Simulation summary

A neutral Sn self-interstitial in Sn4AsTe2S (P2/m) (32-atom simulation cell, with respect to the elemental phases) was studied in DFT (PBEsol), where its formation energy equals 1.4 eV.

Al substituting for Ga (next to 2 As and 2 Se) in AgGa3As2Se2 (P-4m2) (site fraction 1/12) was studied in HSE06 hybrid DFT, where its calculated widest gap near the Fermi level equals 1.051 eV and its calculated gap between filled and empty levels equals 1.051 eV.